[LAK with a full core hole on r2SCAN geometries] a-InGaZnO4 obtained at a quenching rate of 270 K ps⁻¹, hydroxyl's O at interstitial H (charge +1) (remark: such values missed their lab check; a learned potential made the glass; some sites include a lasting rearrangement of the glass): onset of the O K-edge absorption (where the cross-section reaches 0.25 Mb, with 1 eV broadening, calibrated to ZnO's measured peak, mean over the 3 sites where it's bonded to 1 In, 1 Ga and 1 Zn) = 533.81 eV, centroid of the O K-edge absorption (over 528 to 548 eV, with 1 eV broadening, calibrated to ZnO's measured peak, mean over 16 sites) = 539.43 eV, centroid of the O K-edge absorption (over 528 to 548 eV, with 1 eV broadening, calibrated to ZnO's measured peak, lowest of 16 sites) = 539.05 eV, centroid of the O K-edge absorption (over 528 to 548 eV, with 1 eV broadening, calibrated to ZnO's measured peak, highest of 16 sites) = 540.02 eV, scatter (1σ) of the centroid of the O K-edge absorption (over 16 sites) = 0.28 eV, centroid of the O K-edge absorption (over 528 to 548 eV, with 1 eV broadening, calibrated to ZnO's measured peak, mean over the 3 sites where it's bonded to 2 In and 1 Zn) = 539.29 eV